DFT results

At the harmonic transition-state theory on optB88-vdW//rev-vdW-DF2 level, H atom transfer from adsorbed CH₂NH₂ to the Al-terminated NiAl(100) surface, leaving CHNH₂* (remark: the same calculation in rev-vdW-DF2 missed its lab check on barriers) shows a log10 of the forward rate coefficient in s⁻¹ at 200 °C of -1.1, a log10 of the forward rate coefficient in s⁻¹ at 300 °C of 1.6, a log10 of the forward rate coefficient in s⁻¹ at 400 °C of 3.4 and a log10 of the reverse reaction rate per site in s⁻¹ at unit coverages and 300 °C of 1.9.
According to HSE06-D3(BJ)//r2SCAN+rVV10, the etch step (*N)Si(OH)3 + H2O(g) + H2O(g) → *NH + H2O(g) + Si(OH)4(g) (H2O breaking the last Si-N back bond, with a second H2O as the proton's relay; once the site has reacted with 2 H2O) on (0001) surface of β-Si₃N₄ terminated by OH (6.0 nm⁻²) and NH (6.0 nm⁻²) (1.50 nm² cell) (remark: not checked against measurements; the reference surface relaxed to a lower form; the surface is metastable, as it has a lower form) has an E_coads (both molecules before reaction, negative when bound) of -1.12 eV, a relative energy of the separated products (separated reactants = 0) of 0.04 eV, an E(adsorbed products) − E(separated reactants) of -1.46 eV and a ΔE for desorbing both volatile reaction products of 1.50 eV.
According to r2SCAN, AlSb in F-43m (in shear on (111) along [-1-12], other stresses relaxed) has a deformation energy (21% strain in shear) of 125.6 meV per atom, a deformation energy (24.5% strain in shear) of 171.7 meV per atom, a deformation energy (28% strain in shear) of 222.4 meV per atom and a deformation energy (31.5% strain in shear) of 273.9 meV per atom.
At the PBEsol on HSE06 geometries level, La at the Hf position paired with Sc at the Hf position in monoclinic hafnia (charge -1, spin 1/2, about C1 symmetry, nucleus: Hf with 7 O at 2.02 to 2.30 Å, 3.82 Å from the atom with the most spin) (remark: this charge is never the stable one; the isotropic part lacks core polarization) shows a ¹⁷⁷Hf isotropic hyperfine parameter a_iso of -0.92 MHz and a dipolar ¹⁷⁷Hf hyperfine coupling constant T (A∥ = a_iso + 2T) of 2.23 MHz.
According to HSE06, Sc at the Al position paired with Ti at the Al position in aluminum nitride (AlN) (charge 0, spin 1/2, about Cs symmetry, nucleus: Sc with 4 N at 2.03 to 2.09 Å, part of the defect, 3.12 Å from the atom with the most spin) (remark: not checked against measurements) has a ⁴⁵Sc quadrupolar coupling constant CQ of -12.1 MHz and a quadrupolar asymmetry parameter ηQ of 0.47.
At the r2SCAN molecular dynamics level, the recoil ejection of Si from the surface of (101) surface of α-cristobalite (SiO₂) with 4.9 F nm⁻² (kick along the outward normal to the Si atom, which has 4 Si-O bonds to the surface and lies 2.44 Å below the highest atom, 1.63 nm² cell at 0 K, one trajectory after a recoil of 32.23 eV) shows a peak magnitude of the restoring force acting on the Si recoil of 13.35 eV/Å, an outward z-displacement of Si at max. force of 0.54 angstrom, an angle between the flight direction and the surface normal as the Si comes clear of 15 deg, a parallel kinetic energy E∥ of Si on clearing the surface of 0.21 eV, a kinetic energy Ek of the slab as the silicon atom comes free of the surface of 4.95 eV and a max. displacement in the slab as the Si gets clear of 1.99 angstrom.
At the finite-field PBEsol level, those unreacted Si-H bonds that were held in place (7 per cell) around the step SiH2Cl2(g) → SiH2Cl* + Cl* (at two bonded surface atoms (bare Si and bare Ge)) on otherwise H-covered Si(110) (1.3 nm² cell) (remark: not checked against measurements; each bond is taken as a local mode) shows a total IR intensity of their stretching modes before the reaction step (electric field normal to the surface) of 48 km/mol.
At the PW6B95-D3(BJ)//ωB97X-D3(BJ) level, the vapor-phase conversion of TaH(CH₃)₃Cl and BH₃ into TaH₂(CH₃)₃ and BH₂Cl by exchange of ligands (remark: not checked against measurements) shows a ΔHr(T = 298 K) of 78.7 kJ/mol.